The (010) surface of RuCo5Al6 (Cmmm) (18.1 Å film) was studied in BEEF-vdW, where its D(E) averaged from about 0.2 eV below to about 0.2 eV above E<sub>F</sub> equals 0.478 states/eV per atom. CuHf<sub>4</sub>P(101) surface (P4/mcc) (d<sub>slab</sub> = 6.0 Å) was studied in GGA-PBEsol, where its D(E) averaged from about 0.2 eV below to about 0.2 eV above E<sub>F</sub> equals 1.103 states/eV per atom. Within BEEF-vdW, CoIr<sub>2</sub>Ru<sub>3</sub>(10-10) surface (P-3m1) (d<sub>slab</sub> = 9.2 Å) is found to have a D(E) averaged from about 0.2 eV below to about 0.2 eV above E<sub>F</sub> of 1.365 states/eV per atom, a spin polarisation near the Fermi level of -7.24 % and a largest atomic spin magnetic moment of 1.569 μB. MgPd<sub>4</sub>Sc<sub>2</sub>Sn(11-20) surface (R-3m) (d<sub>slab</sub> = 6.8 Å) was studied in GGA-PBEsol, where its D(E) averaged from about 0.2 eV below to about 0.2 eV above E<sub>F</sub> equals 0.533 states/eV per atom. RuW<sub>8</sub>(110) surface (I4/mmm) (d<sub>slab</sub> = 13.3 Å) was studied in GGA-PBEsol, where its D(E) averaged from about 0.2 eV below to about 0.2 eV above E<sub>F</sub> equals 0.918 states/eV per atom. Within DFT-LDA, MgTi(101) surface (P4/nmm) (d<sub>slab</sub> = 10.9 Å) is found to have a D(E) averaged from about 0.2 eV below to about 0.2 eV above E<sub>F</sub> of 0.810 states/eV per atom. AgBaMg(001) surface (Pnma) (d<sub>slab</sub> = 13.5 Å) was studied in GGA-PBEsol, where its D(E) averaged from about 0.2 eV below to about 0.2 eV above E<sub>F</sub> equals 0.779 states/eV per atom. Within GGA-PBEsol, Ga<sub>2</sub>Gd(10-11) surface (P6/mmm) (d<sub>slab</sub> = 10.8 Å) is found to have a D(E) averaged from about 0.2 eV below to about 0.2 eV above E<sub>F</sub> of 0.558 states/eV per atom, a spin polarisation near the Fermi level of -11.39 % and a largest atomic spin magnetic moment of 7.043 μB. Au<sub>2</sub>LaZn<sub>2</sub>(100) surface (I4/mmm) (d<sub>slab</sub> = 8.2 Å) was studied in r²SCAN, where its D(E) averaged from about 0.2 eV below to about 0.2 eV above E<sub>F</sub> equals 0.549 states/eV per atom. Within DFT-LDA, IrSnTe<sub>4</sub> (C2/m) is found to have a D(E) averaged from about 0.2 eV below to about 0.2 eV above E<sub>F</sub> of 0.411 states/eV per atom. Within GGA-PBEsol, a (001)-oriented film of Sc<sub>3</sub>Se (ca. 8 Å thick, outermost scandium exchanged for erbium) is found to have a D(E) averaged from about 0.2 eV below to about 0.2 eV above E<sub>F</sub> of 2.483 states/eV per atom, a spin polarisation near the Fermi level of -72.95 % and a largest atomic spin magnetic moment of 2.307 μB. The (001) surface of AgFeO2 (C2/c) (9.9 Å film) was studied in GGA-PBEsol, where its D(E) averaged from about 0.2 eV below to about 0.2 eV above E<sub>F</sub> equals 0.387 states/eV per atom, its spin polarisation near the Fermi level equals -73.29 % and its largest atomic spin magnetic moment equals 2.449 μB. InZr<sub>5</sub>(100) surface (Cmmm) (d<sub>slab</sub> = 8.8 Å) was studied in HSE12s, where its D(E) averaged from about 0.2 eV below to about 0.2 eV above E<sub>F</sub> equals 1.107 states/eV per atom. Within r²SCAN, Ge<sub>2</sub>NbSc<sub>2</sub>Ti(001) surface (P-4m2) (d<sub>slab</sub> = 7.3 Å) is found to have a D(E) averaged from about 0.2 eV below to about 0.2 eV above E<sub>F</sub> of 0.503 states/eV per atom. Within HSE, Ta<sub>2</sub>W(001) surface (Cmcm) (d<sub>slab</sub> = 9.2 Å) is found to have a D(E) averaged from about 0.2 eV below to about 0.2 eV above E<sub>F</sub> of 0.712 states/eV per atom. Au<sub>3</sub>In<sub>4</sub>Sb<sub>2</sub> (Immm) was studied in optB88-vdW (remark: doubtful), where its D(E) averaged from about 0.2 eV below to about 0.2 eV above E<sub>F</sub> equals 0.298 states/eV per atom. Within rev-vdW-DF2, In<sub>3</sub>PtSn<sub>2</sub>Y<sub>3</sub>(10-10) surface (P-62m) (d<sub>slab</sub> = 19.5 Å) is found to have a D(E) averaged from about 0.2 eV below to about 0.2 eV above E<sub>F</sub> of 0.433 states/eV per atom. Within vdW-DF-cx, Pd<sub>2</sub>RhV<sub>2</sub>(101) surface (I4/mmm) (d<sub>slab</sub> = 8.0 Å) is found to have a D(E) averaged from about 0.2 eV below to about 0.2 eV above E<sub>F</sub> of 0.945 states/eV per atom, a spin polarisation near the Fermi level of -0.11 % and a largest atomic spin magnetic moment of 1.525 μB. Within HSE, CuHfSi<sub>2</sub>(100) surface (P4/nmm) (d<sub>slab</sub> = 9.1 Å) is found to have a D(E) averaged from about 0.2 eV below to about 0.2 eV above E<sub>F</sub> of 0.360 states/eV per atom. V3Co7 (C2/m) was studied in r2SCAN+rVV10, where its D(E) averaged from about 0.2 eV below to about 0.2 eV above E<sub>F</sub> equals 0.840 states/eV per atom. CoRhTiZn (F-43m) was studied in r2SCAN+rVV10, where its D(E) averaged from about 0.2 eV below to about 0.2 eV above E<sub>F</sub> equals 0.158 states/eV per atom and its average Fermi velocity equals 3.942 10⁵ m/s. Ge<sub>4</sub>PdPt<sub>2</sub>(10-11) surface (R-3m) (d<sub>slab</sub> = 10.2 Å) was studied in HISS, where its D(E) averaged from about 0.2 eV below to about 0.2 eV above E<sub>F</sub> equals 0.319 states/eV per atom. NiSiZr(100) surface (Imm2) (d<sub>slab</sub> = 3.9 Å) was studied in r²SCAN, where its D(E) averaged from about 0.2 eV below to about 0.2 eV above E<sub>F</sub> equals 1.018 states/eV per atom. body-centered cubic V was studied in rev-vdW-DF2, where its D(E) averaged from about 0.2 eV below to about 0.2 eV above E<sub>F</sub> equals 1.823 states/eV per atom and its average Fermi velocity equals 3.916 10⁵ m/s.